Calculated properties

a collision-limit estimate on ωB97M(2)//PBE0-D3(BJ) gives the gas-phase reaction WCl5(NCMe) → WCl5 + MeCN (NCMe: acetonitrile) (remark: not checked against measurements; spin-orbit coupling is treated only roughly) an upper bound on log10(k∞/s⁻¹) at 200 °C of 8.7, an upper bound on log10(k∞/s⁻¹) at 300 °C of 10.2 and an upper bound on log10(k∞/s⁻¹) at 400 °C of 11.2.
DD-PBE0 on HSE06 geometries gives a pair made of Nb incorporated on the Sn sublattice and Zn incorporated on the Sn sublattice in rutile tin dioxide (charge +1, spin 1, about C1 symmetry, nucleus: Sn with 6 O at 2.03 to 2.08 Å, 4.7 Å from the atom with the most spin) a Voronoi atomic spin population ρ of -0.001 electrons.
HSE06 on r2SCAN geometries gives the recoil ejection of HfCl from the surface of a-HfO2 carrying 6.7 OH nm⁻², 3.3 nm⁻² of which were then replaced by Cl (collective outward-normal kick to HfCl including bridging ligands, 5 Hf-O, 1 Hf-Cl and 1 Cl-Hf surface bonds, Hf 3.39 Å below the highest atom, 1.19 nm² cell, 0 K) (remark: not checked against measurements; a learned potential made the glass) a frozen-geometry removal energy E_rem of neutral HfCl of 20.96 eV.
PBEsol ΔSCF on r2SCAN geometries gives a pair made of La incorporated on the Zr sublattice and Sc incorporated on the Hf sublattice in ordered Hf0.5Zr0.5O2 (Pc, #7) (polar orthorhombic phase, Hf and Zr in alternate (001) planes, charge 0, atom: Sc with 7 O at 2.01 to 2.31 Å, part of the defect) (remark: such values missed their lab check, which had only other elements) a Sc 2p XPS chemical shift vs. Sc on the Hf site (q = -1) of 0.07 eV.
optB86b-vdW predicts that a 6-layer stack of MoS2 in AbA BcB CaC AbA CaC AbA stacking (sites lettered from the bottom, anions in capitals) (remark: not checked against measurements; this method probably binds layers somewhat too strongly) has an interlayer adhesion energy per interface of 25.23 meV Å⁻².
transition-state theory on HSE06-D3(BJ)//r2SCAN+rVV10 gives the reaction Cl* + H* → HCl(g) (recombinative desorption) at two bonded surface atoms (In-Cl and P-H) on otherwise clean InP(111)A-2x2 (cell cross-section 1.80 nm² parallel to the surface) (remark: r2SCAN+rVV10 missed its lab check on barriers; the products lie above the transition state) a log10 of the rate constant in s⁻¹ at 400 °C of 4.1, a log10 of the rate constant in s⁻¹ at 550 °C of 5.7 and a log10 of the rate constant in s⁻¹ at 700 °C of 6.9.
harmonic transition-state theory on r2SCAN+rVV10//rev-vdW-DF2 gives the elementary step HCOOH* → HCO* + OH* on the Ir(111) surface precovered by acetylacetonate (1.9 per nm²) (1.61 nm² cell, acac: acetylacetonate) (remark: the same calculation in rev-vdW-DF2 missed its lab check on clean surfaces' barriers; any barrier to entering the layer is left out) a log10(reaction probability per collision from the gas) at 300 °C, site blocking by the layer ignored of 0.0.
GGA-PBEsol predicts that the band of the Si-H stretch of SiH bonded to three Si (mixed with the antisymmetric Ge-H stretch of GeH3 bonded to Ge; 2 modes per cell) at the reacting site after the step Ge2H6(g) → GeH3* + GeH3* (at two bonded surface atoms (bare Ge and bare Ge)) on H/Si(110) (H-capped everywhere but the reacting site) (cell covering 1.3 square nanometres) (remark: not checked against measurements; the product may have lower forms) has an infrared intensity per cell for polarization perpendicular to the surface of 2.7 km/mol.
PBEsol on rescaled r2SCAN geometries predicts that an unsupported nanowire of diameter 0.63 nm with its axis along [0001], made of Pd2Al3 (P-3m1, #164) (10-atom Al6Pd4 repeat unit) (remark: not checked against measurements) has an energy per atom relative to the bulk crystal at 0 K of 1.103 eV atom⁻¹ and an effective surface energy γ_eff at 0 K (excess energy per nominal area) of 1.75 J m-2.
PBEsol ΔSCF on r2SCAN+rVV10 geometries predicts that a surface Zn atom (bonded to 4 O; 2.6 Å below the adsorbate-free surface's top heavy atom) beside the adsorbed product of the step O-H* + O-ZrCl3* → (O)2ZrCl2* + HCl (earlier: ZrCl4 binds at O-H and loses Cl as HCl) on amorphous InGaZnO4 with 6.9 OH per nm² (coverage 0.86 per nm²) (remark: its lab check passed, but had no case like this; one small patch, and a learned potential made the glass; the surface is metastable, as it has a lower form; its calibration, in a metal, may not carry over; the product may have lower forms) has a binding energy Eb of the zinc 2p3/2 level with respect to the vacuum level of the surface without adsorbates (calibrated to one measured line) of 1025.94 eV.
ωB97M-V/SMD//B3LYP-D4 gives the aqueous oxidation of the Si-H bond of SiF3-H by H2O2 with HF (3 further explicit waters, etchant at 1 mol/L, its parts already together, multistep oxidation) (remark: this method missed its lab check) a Gibbs free energy of activation ΔG‡ at 25 °C for the greatest climb from the reactants or any previously reached minimum of 80.2 kJ/mol and a log₁₀(k_TST/s⁻¹) per bond (25 °C, [preassociated etchant] = 1 M) of -1.3.
PW6B95-D3(BJ)//ωB97X-D3(BJ) gives the protolysis of Ti(N(CH3)2)4 by HI in the gas phase, giving Ti(N(CH3)2)3I and HN(CH3)2 (remark: the same calculation in ωB97M-V missed its lab check on transition metals' reaction enthalpies) an enthalpy of reaction at 298 K of -110.0 kJ/mol.
r2SCAN with half a core hole gives an O atom (neighbours In at 2.00 Å (which has 5 O), In at 2.05 Å (5 O), In at 2.11 Å (6 O)) in a-In–Ga–Zn–O with cation ratio In:Ga:Zn = 2:1:1 (melt-quench model no. 5, without defects, 1 eV smearing, energy calibration from the experimental ZnO peak position) (remark: such values missed their lab check; a learned potential made the glass) an oxygen K-edge XAS onset (0.25 Mb cross-section threshold) of 531.48 eV, a normalized first moment of the O K-edge XAS spectrum over 528–548 eV of 538.63 eV, an O K-edge XAS peak position (1st of 2 peaks) of 533.8 eV and an O K-edge absorption peak energy (2nd of 2 peaks) of 538.5 eV.
PBE0-D3(BJ)/SMD//B3LYP-D4 with 12 explicit outer waters predicts that the aqueous half-reaction [MoO3Cl2(H2O)]²⁻ + H⁺ + e⁻ ⇌ [MoOCl2(OH)3]²⁻ (remark: the method's mean absolute error on like measurements is 0.19 V) has a standard redox potential (vs. SHE) of 0.08 V.
RPBE//rev-vdW-DF2 predicts that adsorbed Al(C2H5)3 on the aluminum-terminated (001) surface of θ-phase CuAl2 precovered by 8.2 chlorine atoms per square nanometer (1.46 nm² of surface per periodic cell) (remark: a rough estimate, and no saddle) has an E_barrier for adlayer penetration, from the gas phase of 1.20 eV.
transition-state theory with Eckart tunneling on ωB97M-V//ωB97X-D3(BJ) gives the gas-phase oxidative addition Ru(C2H5)Cp(CO) + HF → RuH(C2H5)CpF(CO) (remark: this method missed its lab check on rates; part of the path wasn't followed, so the barrier may be higher; may be far slower at low pressure) a common logarithm of the high-pressure limiting rate coefficient in cm³ molecule⁻¹ s⁻¹ at 100 °C of -25.3, a common logarithm of the high-pressure limiting rate coefficient in cm³ molecule⁻¹ s⁻¹ at 200 °C of -22.7, a common logarithm of the high-pressure limiting rate coefficient in cm³ molecule⁻¹ s⁻¹ at 300 °C of -21.0 and a common logarithm of the high-pressure limiting rate coefficient in cm³ molecule⁻¹ s⁻¹ at 400 °C of -19.7.
r2SCAN on HSE06 geometries gives Ni on Mg's site in MgO (Fm-3m) (charge -1, spin 1/2, about D2h symmetry, nucleus: Ni with 6 O at 2.15 to 2.26 Å, part of the defect and with the most spin) (remark: transition-metal guests' couplings missed their lab check; the orbital term is left out, and may be large) an axial nickel-61 hyperfine coupling constant b (convention A∥ = a + 2b) of -93.5 MHz.
B3LYP-D4/C-PCM gives the third TS in the oxidation of the Ge-Se linkage of GeH2(OH)-SeGeH3 (cluster model of GeSe) by H2O2 in water (3 further explicit waters, etchant at 1 mol/L, multistep oxidation; at this point: Ge-O forms, Ge-Se breaks and H transfer) a Ge–Se(leaving group) distance of 2.558 angstrom, a magnitude of the imaginary wavenumber of 730 cm⁻¹, a bond-forming Ge–O distance of 2.052 angstrom and a forming bond–leaving group bond angle of 80 degrees.
r²SCAN predicts that an O atom (bonded to 3 In; 2.66 Å from the defect) at interstitial H (charge +1; as a hydroxyl; nearest metals Zn at 2.5 Å, In at 2.6 Å, In at 2.6 Å, In at 3.0 Å and Zn at 3.2 Å) in indium zinc oxide (amorphous, 5 In per 1 Zn) (remark: not checked against measurements; a learned potential made the glass; without the cell's charged background, about 0.2 eV higher per unit of positive charge; with the core hole its sign may differ) has an initial-state contribution to the O 1s binding energy shift from the average over O atoms in the defect-free film of -0.04 eV and an O 1s BE shift (initial state only, same atom, defective minus pristine) of 0.15 eV.
r2SCAN+rVV10 predicts that the ligand transfer Cl* + Sn(acac)2 → acac* + SnCl(acac), which hands acac to a top Cu atom (originally bonded to 4 Cl) on CuCl2(001) surface (simulation cell with a 1.67 nm² cross-section parallel to the surface) (remark: a lower magnetic state may exist; its electronic state is in doubt; the product has a lower form) has a d_O-Cu (new bond, product) of 1.96 angstrom.
HSE06 gives interstitial H in amorphous In-Sn oxide (In:Sn = 9:1) (153-atom sample no. 2) (remark: a learned potential made the glass; not checked against measurements; the RPA puts such levels lower in energy; the trap may ionise in a larger cell) a trap depth below EC of the (+1/-1) level, with the energetically preferred site taken for each charge of -1.12 eV.
RPBE ΔSCF on r2SCAN+rVV10 geometries gives a C atom (bonded to 3 H and Pt, and to Rh of the surface) of intact adsorbed Pt(MeCp)Me3 on pristine rhodium (111) substrate (surface coverage 1.01 nm⁻²) (remark: its lab check passed, but had no case like this; partly dissociated, with a bond stretched by over 18%) a binding energy of the C 1s photoemission line (zero at the Fermi level, calibrated using one measured line) of 283.40 eV.
r2SCAN-D4 on a saddle from the learned potential OrbMol-v2 predicts that the addition reaction WOF4 + HCOOH → W(HCOO)(OH)F4 in the gas phase (remark: not checked against measurements; DFT didn't confirm this saddle) has an electronic energy of the singlet transition state relative to the separated reactants of -5.2 kJ/mol.
PBEsol on r2SCAN geometries gives a Mg interstitial in diniobium nitride (Nb2N) (P-31m, #162) (remark: not checked against measurements) a solution energy of Mg relative to bulk Mg of 6.78 eV.
HSE06-D3(BJ)//r2SCAN+rVV10 gives the reaction Co(CH3CN)* + CH3CN(g) → Co(CH3CN)2* at the added Co atom (originally bonded to 4 Cl) on CoCl2(10-14) with one added CoCl2 unit (1.49 nm² cell) (remark: not checked against measurements) a ligand uptake energy (negative = exothermic) of -0.76 eV.
HSE06 on r2SCAN geometries gives an O atom (bonded to 2 In and 2 Zn; 1.56 Å from the defect) at an O vacancy (charge +2; the missing O was bonded to 2 In and 2 Zn; nearest metals Zn at 2.1 Å, Zn at 2.3 Å, In at 2.4 Å, In at 2.4 Å and Zn at 2.8 Å) in amorphous In-Zn oxide (In:Zn = 1:2) (remark: such values missed their lab check; a learned potential made the glass; includes a lasting rearrangement of the glass) a NQCC C_Q for ¹⁷O of 1.71 MHz.
r2SCAN+rVV10 predicts that Au incorporated on the Zn sublattice in ordered Mg0.5Zn0.5Se (P-4m2, #115) (atomically ordered alloy) has a nearest-neighbour Au–Se distance, charge state -1 of 2.52 angstrom and a gold displacement from the lattice site in the -1 charge state of 0.48 angstrom.
LAK on r2SCAN geometries gives an O atom (bonded to 3 In; 2.81 Å from the defect) at an O vacancy (charge +2; the missing O was bonded to 4 In; nearest metals In at 2.2 Å, In at 2.4 Å, In at 2.6 Å, Ga at 2.7 Å and In at 2.8 Å) in a-In–Ga–Zn–O with cation ratio In:Ga:Zn = 2:3:1 (remark: such values missed their lab check; a learned potential made the glass) a NQCC C_Q for ¹⁷O of 5.09 MHz.
r²SCAN gives B on Ge's site next to interstitial O in zinc-blende SiGe (F-43m) (an ordered alloy, charge -1, Cs symmetry, local vibrational mode: the 11th highest of 11, in a phonon gap) (remark: its lab check passed, but had no case like this) a change in harmonic vibrational frequency upon ¹⁸O labeling of the ¹⁶O atom of the defect of -2.2 cm⁻¹, a harmonic vibrational frequency shift on substituting ¹⁰B for the defect's ¹¹B of 1.3 cm⁻¹ and a ²⁸Si→³⁰Si isotope shift of the harmonic frequency for one Si atom 1.59 Å from the defect's O of -2.6 cm⁻¹.
RPBE//r2SCAN+rVV10 predicts that bare m-ZrO2(001) + 8.4 HF(ads)/nm² in a rearranged geometry (simulation cell with a 1.07 nm² cross-section parallel to the surface) (remark: a rebuilt layer, which a real surface needn't reach) has a surface-modification-induced change in vacuum level relative to the electrostatic potential at the slab center of -0.26 eV.
transition-state theory on RPBE with r2SCAN+rVV10's prefactor gives a single gold adatom at the B-type step edge, with its triangular microfacet, on osmium (0001) (remark: the same calculation in r2SCAN+rVV10 missed its lab check on barriers) a Γ_hop per path for step descent at 25 °C of 6.4e+06 s⁻¹, a Γ_hop per path for step descent at 100 °C of 7e+07 s⁻¹, a Γ_hop per path for step descent at 250 °C of 1.1e+09 s⁻¹ and a Γ_hop per path for step descent at 400 °C of 4.9e+09 s⁻¹.
HSE06 gives Na incorporated on the Si sublattice in sinoite (disilicon dinitride oxide) (remark: this charge state isn't settled) a sodium displacement from the lattice site in the -1 charge state of 2.27 angstrom.